Computed values

Pm-3m RuAl(100) on C2/m Ga2O3(100) was studied in r2SCAN+rVV10 with HSE06 band edges (remark: this method failed a lab check: a barrier's change between two metals on one substrate), where its electron barrier equals -0.123 eV and its hole barrier equals 4.29 eV.
Within r2SCAN+rVV10, Cu(001) on BaO-ended BaZrO3(001) (cubic perovskite type) (remark: this method failed a lab check: a work of adhesion's change between two substrates) is found to have a work of separation of 0.840 J/m², a work of adhesion (at most twice the metal's surface energy) of 0.841 J/m² and a contact angle of 126 degrees.
Within r2SCAN+rVV10, LaVO4(010) with a NdSe(100) overlayer (remark: this method failed a lab check: work of separation) is found to have a work of separation of 1.10 J/m².
the interface between RhSb and amorphous SiO2 was studied in r2SCAN with HSE06 band edges (remark: a learned potential made the glass; doubtful), where its hole barrier equals 4.76 eV.
Mo(110) on TiO2(001) (anatase structure) was studied in r2SCAN+rVV10 with HSE06 band edges, where its electron barrier equals 0.102 eV.
Within r2SCAN+rVV10, MgF2(101) with an InGaZnO4(11-20) overlayer, lattice match 2 is found to have a work of separation of 0.709 J/m², a shortest distance across of 1.91 Å and an interface dipole of -0.429 eV.
Within r2SCAN+rVV10, YOF(01-12) with a Mg2Ge(111) overlayer, lattice match 2 is found to have a work of separation of 0.725 J/m², a shortest distance across of 1.99 Å and an interface dipole of 0.739 eV.
SiC(110) (F-43m) with a Cu2CdGeTe4(110) overlayer, lattice match 2 was studied in r2SCAN+rVV10, where its work of separation equals 0.867 J/m², its shortest distance across equals 1.94 Å and its interface dipole equals -0.395 eV.
Within DFT-r2SCAN, the interface between Co3Lu and amorphous SiO2 (remark: a learned potential made the glass) is found to have an effective work function of 3.56 eV, a work function of the parted electrode of 3.08 eV and a unrelaxed work of separation of 1.93 J/m².
NbFeSb(110) with a cubic C(110) overlayer, lattice match 2 was studied in r2SCAN+rVV10, where its shortest distance across equals 2.05 Å.
CuAlS2(101) with a NbGa3(101) overlayer was studied in r2SCAN+rVV10, where its shortest distance across equals 2.36 Å and its interface dipole equals -0.388 eV.
Bi2Se3/In2Se3-oct bilayer was studied in r2SCAN+rVV10 with HSE06 band edges, where its electron barrier from the lower sheet into the upper equals -0.181 eV.
As measured, the interface of ZrO2 with LiCoO2 has a valence band offset of 1.7 eV (in size, film, ZrO2 sputter-deposited on LiCoO2, XPS core levels). Within r2SCAN+rVV10 with HSE06 band edges, LiCoO2(0001) on top of ferroelectric orthorhombic ZrO2(210) is found to have a valence offset (film less substrate) of 0.910 eV and a conduction offset (film less substrate) of -0.338 eV.
Within r2SCAN+rVV10, Sb2Se3(100) with an InP(110) overlayer is found to have a work of separation of 0.362 J/m², a shortest distance across of 2.84 Å and an interface dipole of 0.753 eV.
Within r2SCAN+rVV10 with HSE06 band edges, SiO2(001) (I-42d) with a W5Si3(100) overlayer (remark: this method failed a lab check: a barrier's change between two metals on one substrate) is found to have an electron barrier of 2.35 eV and a hole barrier of 5.47 eV.
Cr3Si(110) with a ZrW2(110) overlayer was studied in r2SCAN+rVV10, where its work of separation equals 5.55 J/m², its shortest distance across equals 2.22 Å and its contact potential equals -0.496 eV.